We ran r2SCAN on r2SCAN+rVV10 geometries on a surface Ru atom (bonded to 9 Ru, and to Cl of the adsorbate; 1.2 Å below the adsorbate-free surface's top heavy atom) beside intact adsorbed AlCl3 on Ru(0001)-p(2×2)-O (θ = 1/4, hcp sites) (at a coverage of 0.99/nm²) and found that its initial-state Bader charge of Ru (no core hole) is 0.10 e and its final-state partial charge on Ru from Bader analysis, including the charge of the core hole is -0.19 e.